{"formula": "Ga2La2Si", "sg": "Cmcm, No. 63", "xc": "DFT-r2SCAN", "states at the Fermi level [per eV per atom]": 0.47}
{"formula": "YCeBa2O6", "sg": "P21/c, No. 14", "xc": "DFT-r2SCAN", "magnetic moment [μB per atom]": 0.10}